Simulation summary

When MgGeZn2O4 in Pmm2 is calculated with rVV10, the formation energy is -1.71 eV per atom.
We ran GGA-PBEsol on the La-Ni-Zn compound La2Ni2Zn in No. 71 and found that its formation energy is -0.34 eV per atom.
When ordered Hf0.5Zr0.5CoAs in No. 115 is calculated with HSE, the formation energy is -0.82 eV per atom.
We ran RPA@PBEsol on iridium nitride (Ir4N) in No. 221 (remark: doubtful: it includes the strain energy of another functional's geometry) and found that its formation energy is 0.89 eV per atom.
We ran GGA-PBEsol on the Ca-Cd-Pd compound Ca8CdPd3 in No. 89 and found that its formation energy is -0.42 eV per atom.
When zinc aluminum sulfide (ZnAl2S4) in No. 166 is calculated with HSE06+D3(BJ), the formation energy is -1.16 eV per atom.
When Sr2CoAuO in P4/mmm is calculated with GGA-PBEsol, the formation energy is -1.05 eV per atom.
When yttrium indium sulfide (YInS2) in No. 166 is calculated with r2SCAN+rVV10 (remark: doubtful: it includes the strain energy of another functional's geometry), the formation energy is -1.68 eV per atom.
We ran GGA-PBEsol on ScAlSn in Cmcm and found that its formation energy is -0.46 eV per atom.
When ordered Cd1.5Hg0.5BeTe3 in No. 156 is calculated with r²SCAN, the formation energy is -0.39 eV per atom.
When ordered Mg0.5Hg0.25Zn0.25Te in No. 156 is calculated with rev-vdW-DF2 (remark: doubtful: it includes the strain energy of another functional's geometry), the formation energy is -0.53 eV per atom.
When Na2Li2SrP2 in R-3m is calculated with PET-MAD-S 1.6 (machine-learned potential), the formation energy is -0.84 eV per atom.